r²SCAN with HSE06 band edges gives Nb3Ga on CdSe(000-1) (remark: this method failed its lab check) an n-type SBH of 0.36 eV and a p-type SBH of 1.06 eV.
r²SCAN with HSE06 band edges predicts that Ni3B on a BAs (001) substrate (remark: this method failed its lab check) has an n-type SBH of 1.34 eV and a p-type SBH of 0.43 eV.
r²SCAN+rVV10 with HSE06 band edges predicts that the VP (10-10) [P6_3/mmc]/Zr2N2S (0001) [P6_3/mmc] interface (remark: this method failed a lab check: a barrier's change between two metals on one substrate) has an n-type SBH of 0.07 eV and a p-type SBH of 1.36 eV.
r²SCAN with HSE06 band edges predicts that Mo3Ge on N-terminated diamond(110) (remark: this method failed its lab check) has an n-type SBH of 2.68 eV and a p-type SBH of 2.61 eV.
r²SCAN with HSE06 band edges gives NbAu2 on an InP (001) substrate (remark: this method failed its lab check) an n-type SBH of 0.35 eV and a p-type SBH of 0.98 eV.
r²SCAN+rVV10 with HSE06 band edges predicts that Pb(001) on LaInO3(100) (orthorhombic perovskite structure) has an n-type SBH of 1.08 eV.
r²SCAN with HSE06 band edges gives Au5Sn on an AlGaAs2 (110) substrate (remark: this method failed its lab check) an n-type SBH of 1.13 eV and a p-type SBH of 0.61 eV.
r²SCAN with HSE06 band edges gives ErPt2 on a 4H-SiC (0001) substrate (remark: this method failed its lab check; 4f levels left out) an n-type SBH of 1.60 eV and a p-type SBH of 1.53 eV.